Simulation summary

Calculations on a (001)-oriented rock salt zinc oxide surface in #225 (4.3 Å slab) with DFT (PBEsol) yield an E_surf of 0.7 J/m^2.
Calculations on a (010)-oriented orthorhombic Mo1 Nb1 W2 surface in #44 (6.8 Å slab) with DFT (PBE) yield a density of electronic states g(E) within roughly 0.2 eV on either side of the Fermi level of 0.996 states/eV per atom.
Calculations on orthorhombic Co3 Ge2 Nb1 Si1 Ta2 in #38 with DFT (PBE) (remark: doubtful: it includes the strain energy of another functional's geometry) yield a ΔE_f of -0.4 eV atom⁻¹.
Calculations on Y2Sc3InN6 in Pm with B3LYP (remark: doubtful: it includes the strain energy of another functional's geometry) yield an energy relative to the composition-weighted average of YSc2N3 and YIn2N3 in their Cmcm forms of 11.58 meV atom⁻¹.
With DFT (PBE), we obtain for a (100)-oriented orthorhombic Ba1 Ge2 Zr1 surface in #31 (7.8 Å slab) a workfunction of 2.8 eV.
Calculations on a (10-10)-oriented hexagonal As1 K1 Sn1 surface in #186 (7.1 Å slab) with rev-vdW-DF2 yield an E_surf of 0.6 J/m^2.
Calculations on a (100)-oriented monoclinic Cr3 Fe2 surface in #12 (11.4 Å slab) with DFT (LDA) yield a workfunction of 4.6 eV.
With MACE-MPA-0 (machine-learned potential), we obtain for InSc3O6 in R3 a bulk modulus K of 164 GPa.
Calculations on hexagonal niobium carbide in #187 with DFT (r2SCAN) yield a density of electronic states g(E) within roughly 0.4 eV on either side of the Fermi level of 0.716 states/eV per atom.
Calculations on tetragonal As2 Cu1 Sn1 in #122 with MACE-MPA-0 (machine-learned potential) yield a C44 of 26.19 GPa.
Calculations on monoclinic Ga1 In2 N6 Sc3 in #12 with DFT (r2SCAN) (remark: doubtful) yield a reciprocal of the direction-averaged inverse hole effective mass of 0.617 mₑ.
With hybrid DFT (HSE06), we obtain for a (11-20)-oriented hexagonal C2 Ga1 V1 surface in #186 (8.3 Å slab) a calculated direct gap E_g,dir of 1.230 eV.
With DFT (LDA), we obtain for Cd substituting for Al in InAlN2 in P3m1 (1 in 9) (remark: doubtful: it includes the strain energy of another functional's geometry) a substitution energy of 4.7 eV.
With DFT (PBEsol), we obtain for a (10-10)-oriented hexagonal tungsten mononitride surface in #186 (7.5 Å slab) a mean nearest-neighbour distance of 1.972 angstrom, a film thickness (nucleus to nucleus) of 5.935 angstrom and a shortest interatomic distance d_min of 1.917 angstrom.
Calculations on a neutral missing As atom in tetragonal ordered AlAs0.5P0.5 in #115 (32-atom simulation cell) with DFT (PBE) yield an average outward relaxation of the first-neighbor shell around the defect of -0.265 angstrom and a largest host-atom relaxation distance of 0.368 angstrom.
Calculations on a film, in (010) orientation, of lanthanum yttrium oxide (≈8-Å-thick layer, indices in the ordered crystal's lattice basis) with DFT (PBEsol) yield a CBM depth below vacuum of 1.3 eV.
Calculations on orthorhombic ordered Hf0.25Ti0.75N in #65 (biaxially strained by +1% in the (001) plane ({110} in cubic notation)) with DFT (PBEsol) yield an a of 6.115 angstrom, a lattice parameter b of 8.665 angstrom and a lattice constant c of 3.020 angstrom.
Experimentally, GaSe (phase not stated) has an ionisation energy of 5.4 eV. Calculations on a sheet of GaSe in C2/m (2 layers) with DFT (LDA) yield an IP of 5.2 eV.
With DFT (PBE), we obtain for a (11-20)-oriented rhombohedral sodium bismuth sulfide surface in #166 (4.0 Å slab) a CBM depth below vacuum of 2.5 eV.
Calculations on the (001) surface of MgHg2 in C2/m (13.5 Å film) with DFT (PBEsol) yield a mean nearest-neighbour distance of 2.897 angstrom, a film thickness (nucleus to nucleus) of 12.14 angstrom and a shortest interatomic distance d_min of 2.862 angstrom.
Calculations on the (110) surface of zinc-blende FeN in F-43m (7.4 Å film) with SevenNet-0 (machine-learned potential) yield an E_surf of 1.1 J/m^2.
With MACE-MPA-0 (machine-learned potential), we obtain for rhombohedral N3 Nb2 Ta1 in #155 a volume of 11 A^3/atom.
With AM05, we obtain for a (110)-oriented orthorhombic ordered Hf0.5Ti0.5GeSi surface in #22 (4.4 Å slab) a density of electronic states g(E) within roughly 0.2 eV on either side of the Fermi level of 0.598 states/eV per atom.
Calculations on a neutral missing O atom (next to 2 Mg and 2 Sn) in orthorhombic Mg1 O4 Sn3 in #25 (32-atom supercell, elemental reference states) with r2SCAN+D3(BJ) yield a formation energy E_f of 5.3 eV.
Calculations on CsKAgBiI5Br in Imm2 with PBEsol+D3 (remark: doubtful: it includes the strain energy of another functional's geometry) yield an energy relative to the composition-weighted average of CsKAgBiBr6 and CsKAgBiI6 in their F-43m forms of 5.894 meV atom⁻¹.
Calculations on trigonal Al2 N1 P1 in #156 with vdW-DF-C09 (remark: doubtful: it includes the strain energy of another functional's geometry) yield a ΔE_f of -0.8 eV atom⁻¹.
With DFT (PBE), we obtain for Ag substituting for Zn (site 1 of 2) in Zn2HfSnO6 in R3 (1 in 8) a net magnetic moment of the simulation cell (spin only) of 1 Bohr magnetons and a maximum atom-resolved spin moment of 0.365 Bohr magnetons.
With PET-OMat-S+D3(BJ) (machine-learned potential), we obtain for a (010)-oriented monoclinic Al2 Ga1 Li3 O6 surface in #12 (12.8 Å slab) an E_surf of 2.4 J/m^2.
Calculations on a neutral missing C atom (next to 1 Si and 3 Ta) in hexagonal C2 Si1 Ta1 in #186 (32-atom simulation cell) with DFT (PBE) yield a density of electronic states g(E) within roughly 0.4 eV on either side of the Fermi level of 0.340 states/eV per atom.
With PET-OMat-S (machine-learned potential), we obtain for triclinic Al2 As3 Ga1 in #1 a volume of 24 A^3/atom.
With DFT (PBE), we obtain for N substituting for O (site 10 of 10) in monoclinic O10 Ta3 V1 in #6 (10% N-doped) a net magnetic moment of the simulation cell (spin only) of 1 Bohr magnetons and a maximum atom-resolved spin moment of 0.981 Bohr magnetons.
With DFT (PBE), we obtain for a (001) film of ZnSnO3 (about 12 Å thick, with S for the outermost O) an IP of 6.2 eV.